| Crystal | Case | Theory | Remark | Result |
|---|---|---|---|---|
| Si₀.₄₁Ta₀.₃₆Mg₀.₂₃O₁.₇₅N₀.₁₃ glass | - | r2SCAN | a learned potential made the glass | computed gap with tail states 3.339 eV |
| amorphous Nb72Ti12Bi9Zr7 oxide | - | r2SCAN | a learned potential made the glass | zero-frequency dielectric constant 22.935 |
| amorphous Hf82Sc18 oxynitride with 24% N | - | r2SCAN+rVV10 | a learned potential made the glass | phonon heat capacity C_v(100 K) in the harmonic approximation 0.119 J g⁻¹ K⁻¹; phonon heat capacity C_v(150 K) in the harmonic approximation 0.177 J g⁻¹ K⁻¹; phonon heat capacity C_v(200 K) in the harmonic approximation 0.223 J g⁻¹ K⁻¹; phonon heat capacity C_v(250 K) in the harmonic approximation 0.257 J g⁻¹ K⁻¹; phonon heat capacity C_v(300 K) in the harmonic approximation 0.282 J g⁻¹ K⁻¹; phonon heat capacity C_v(400 K) in the harmonic approximation 0.315 J g⁻¹ K⁻¹ |
| O₆₆.₆₇Zr₃₃.₃₃ glass | point defect Ge_Zr, averaged over sites, E_F = E_VBM, μ_Ge from elemental Ge and μ_Zr from ω-phase Zr | r2SCAN | the same calculation in HSE06 failed its lab check; a learned potential made the glass | formation energy for q = +1 6.01 eV; formation energy for q = 0 6.26 eV; formation energy for q = -1 9.76 eV; formation energy for q = -2 11.81 eV |
| Al₀.₆Hf₀.₄O₁.₀₃N₀.₄₄ glass | - | r2SCAN+rVV10 | a learned potential made the glass | mass density 6.275 g/cm3; elastic modulus (E) 175.105 GPa; mean cationic coordination number ⟨CN⟩ 5.017; bond length (mean) 1.976 Å; energy of formation from the elements -2.797 eV per atom |
| O₆₆.₆₇Si₃₃.₃₃ glass | point defect Mg_Si | HSE06 | this method failed its lab check; a learned potential made the glass; HSE06 spreads holes too much in silica | σ of ε(0/-1) − E_VBM over sites 0.33 eV; σ of ε(-1/-2) − E_VBM over sites 0.36 eV |
| (In₂O₃)₀.₄₈₁(SnO₂)₀.₃₇(GeO₂)₀.₁₄₈ glass | - | r2SCAN with HSE06's shift | a learned potential made the glass | refractive index at 633 nm 2.088 |
| Si₀.₅₈Y₀.₄₂O₁.₅₆N₀.₁₅ glass | - | a learned potential | - | mass density 3.653 g/cm3; number of atoms per unit volume 73.940 atoms/nm³; mean cationic coordination number 5.083 |
| Mo₅₉Ta₂₉Ni₁₂ glass (at.%) | - | r2SCAN | a learned potential made the glass; some cells are partly ordered | phonon heat capacity C_v(500 K) in the harmonic approximation 0.211 J g⁻¹ K⁻¹; phonon heat capacity C_v(600 K) in the harmonic approximation 0.212 J g⁻¹ K⁻¹ |
| Si₆₇C₃₃ glass (2.599 g/cm3) | - | r2SCAN+rVV10 | a learned potential made the glass; this method failed its lab check; its conductivities tend to be low | Allen–Feldman thermal conductivity κ_AF at 300 K 0.903 W/m-K; thermal diffusivity α at 300 K 0.466 mm²/s |
| (SiO₂)₀.₇₃₄(B₂O₃)₀.₂₆₆ glass | - | r2SCAN+rVV10 | a learned potential made the glass; the cells have voids | minimum thermal conductivity κ_min at 300 K from the Cahill model 0.92 W/m-K; high-temperature minimum thermal conductivity (Cahill model) 1.0 W/m-K; speed of sound (longitudinal) 4.93 km/s; S-wave velocity 2.92 km/s |
| (Al₂O₃)₀.₄₃₉(SrO)₀.₅₆₁ glass | - | r2SCAN+rVV10 | a learned potential made the glass | mass density 3.603 g/cm3; elastic modulus (E) 86.338 GPa; mean cationic coordination number ⟨CN⟩ 5.090; bond length (mean) 2.192 Å; energy of formation from the elements -3.256 eV per atom |
| In₁₂Ge₇Te₈₁ glass (at.%) | - | r2SCAN with HSE06's shift | a learned potential made the glass | refractive index at 1550 nm 4.470 |
| B₅₄N₄₆ glass (at.%, 2.716 g/cm3) | - | r2SCAN+rVV10 | a learned potential made the glass | phonon heat capacity C_v(100 K) in the harmonic approximation 0.120 J g⁻¹ K⁻¹; phonon heat capacity C_v(150 K) in the harmonic approximation 0.285 J g⁻¹ K⁻¹; phonon heat capacity C_v(200 K) in the harmonic approximation 0.477 J g⁻¹ K⁻¹; phonon heat capacity C_v(250 K) in the harmonic approximation 0.670 J g⁻¹ K⁻¹; phonon heat capacity C_v(300 K) in the harmonic approximation 0.850 J g⁻¹ K⁻¹; phonon heat capacity C_v(400 K) in the harmonic approximation 1.15 J g⁻¹ K⁻¹ |
| (SiO₂)₀.₆₉₃(Al₂O₃)₀.₃₀₇ glass | - | r2SCAN+rVV10 | a learned potential made the glass; this method failed its lab check; its conductivities tend to be low | Allen-Feldman thermal conductivity at 600 K 1.18 W/m-K |
| amorphous Al67Ba33 oxide | - | r2SCAN+rVV10 | a learned potential made the glass | mass density 3.91 g/cm3 |